Computed values

With PBEsol on HSE06 geometries, we obtain for a V_Ga-Se_As pair in ZB gallium monoarsenide (charge -1, spin 1/2, about Cs symmetry, nucleus: As with 3 Ga at 2.43 to 2.47 Å, with the most spin, mean of 2 alike) (remark: probably depends on the cell's size) a quadrupole coupling eQVzz/h of ⁷⁵As of 31.6 MHz and a net spin on the atom (in its Voronoi cell) of 0.186 electrons.